compound  space group  functional  remark  NaLiS$_2$–NaLiSe$_2$ mixing energy (P3m1 endmembers as reference) [meV per atom]
Na$_2$Li$_2$SeS$_3$  P3m1  revPBE  doubtful: the cell and its end members may not have kept one structure  1.160
Na$_2$Li$_2$Se$_3$S  P3m1  GGA-PBE  doubtful: the cell and its end members may not have kept one structure  16.35